Formula, Symmetry, Case, Theory, CQ(¹⁴N) [MHz], net spin within the atom's Voronoi cell [electrons]
β-Si3N4, P63/m, "interstitial N, charge +2, spin 1/2, about Cs symmetry, nucleus: N with 3 Si at 1.67 to 1.74 Å, 2.57 Å from the atom with the most spin", r2SCAN on HSE06 geometries, -1.56, 0.081